VRh (Cmmm); PBEsol+SOC; D(E) averaged from about 0.2 eV below to about 0.2 eV above EF: 0.806 states/eV per atom; mean magnitude of the group velocity on the Fermi surface: 2.606 10⁵ m/s
HfPtSe2Te2 (P3m1, #156), keeping the TiPtSe2Te2 lattice; LDA; D(E) averaged from about 0.2 eV below to about 0.2 eV above EF: 0.219 states/eV per atom
Hf2InN (R-3m), -1% uniaxial strain along [11-20]; PBEsol; D(E) averaged from about 0.2 eV below to about 0.2 eV above EF: 0.350 states/eV per atom; total energy per atom referenced to zero strain: 1.253 meV atom⁻¹; uniaxial stress σ (positive in tension): -2.498 GPa
Rh5Al3 (Cmmm, #65), -1% equibiaxial strain in (010); r²SCAN+SOC; D(E) averaged from about 0.2 eV below to about 0.2 eV above EF: 0.537 states/eV per atom
Y4PtGa3 (Imm2), at 1 GPa; HSE06; D(E) averaged from about 0.2 eV below to about 0.2 eV above EF: 0.448 states/eV per atom
CaAg2GeS4 (I-42m, #121), -0.5% uniaxial deformation along [001]; vdW-DF3-opt1; D(E) averaged from about 0.2 eV below to about 0.2 eV above EF: 0.016 states/eV per atom
BaCuZn2 (R-3m, #166); PBEsol; D(E) averaged from about 0.2 eV below to about 0.2 eV above EF: 0.670 states/eV per atom; mean magnitude of the group velocity on the Fermi surface: 5.078 10⁵ m/s; ΔE relative to Cmcm: 15.72 meV atom⁻¹
TiAg (Pm-3m); LDA; D(E) averaged from about 0.2 eV below to about 0.2 eV above EF: 1.339 states/eV per atom; mean magnitude of the group velocity on the Fermi surface: 2.452 10⁵ m/s; degree of spin polarisation around EF: 6.05 %; max. atomic spin moment ms: 0.595 μB
Ti6RuPd (Pm-3); HSE06; D(E) averaged from about 0.2 eV below to about 0.2 eV above EF: 0.803 states/eV per atom
WMn2AlB4 (Pmmm, #47), keeping the CrMn2AlB4 lattice; PBEsol; D(E) averaged from about 0.2 eV below to about 0.2 eV above EF: 0.546 states/eV per atom; degree of spin polarisation around EF: 45.45 %; GH: 188.9 GPa; Hill Young's modulus EH: 480.1 GPa; max. atomic spin moment ms: 0.694 μB; VRH Poisson's ratio: 0.270
PtPd2In (P4/mmm); HSE06; D(E) averaged from about 0.2 eV below to about 0.2 eV above EF: 0.443 states/eV per atom; mean magnitude of the group velocity on the Fermi surface: 6.144 10⁵ m/s
UV2 (Fd-3m), +4.5% uniaxial strain along [001], other dimensions held; PBEsol; D(E) averaged from about 0.2 eV below to about 0.2 eV above EF: 2.054 states/eV per atom; total energy per atom referenced to zero strain: 22.20 meV atom⁻¹; uniaxial stress σ (positive in tension): 9.642 GPa
Rh2Pd3 (R-3m), +0.8% uniaxial strain along [1-100]; TPSS; D(E) averaged from about 0.2 eV below to about 0.2 eV above EF: 1.747 states/eV per atom
TaCrAl6 (P4/mmm, #123); LDA; D(E) averaged from about 0.2 eV below to about 0.2 eV above EF: 0.334 states/eV per atom; degree of spin polarisation around EF: 41.58 %; max. atomic spin moment ms: 1.142 μB; magnetocrystalline anisotropy energy (positive for an easy axis): 0.010 meV atom⁻¹; MAE density (easy axis if positive): 0.106 MJ/m³; orbital contribution to the magnetic moment of the most magnetic element: 0.003 μB
Y2TaCo2 (Immm), +3% biaxial strain in the (001) plane; r²SCAN; D(E) averaged from about 0.2 eV below to about 0.2 eV above EF: 0.868 states/eV per atom; total energy per atom referenced to zero strain: 19.47 meV atom⁻¹
CoPt3Ti3Al (C222, #21); OFR2; D(E) averaged from about 0.2 eV below to about 0.2 eV above EF: 0.695 states/eV per atom